Crystal & Space group & Theory & States at the Fermi level [per eV per atom] \\
\hline
La2Rh3Ir2B4 & Fmmm & r²SCAN & 0.34 \\
Cs$_{3}$ZnF$_{6}$ & C2/m & r²SCAN & 0.50 \\
Nd$_{2}$Mn$_{3}$Cu$_{9}$P$_{7}$ & P$\bar{6}$ & r²SCAN & 0.090 \\
Mg$_{3}$Pt$_{4}$Ga & I4/mmm & r²SCAN & 0.19 \\
MnNiRuSi & F$\bar{4}$3m & r²SCAN & 0.31 \\
CeAcB$_{12}$ & P4/mmm & r²SCAN & 0.17 \\
Ba$_{2}$CuGa & P2$_{1}$/m & r²SCAN & 0.58 \\
Sc$_{2}$HfCo & Pnma & r²SCAN & 0.97 \\
Mg$_{4}$Rh$_{2}$Ag & R$\bar{3}$m & r²SCAN & 0.33 \\
ZrAg$_{2}$ & Cmcm & r²SCAN & 0.29 \\
Ni$_{5}$AlAs$_{2}$ & Immm & r²SCAN & 0.69 \\
CrMnB & C2/m & r²SCAN & 0.49 \\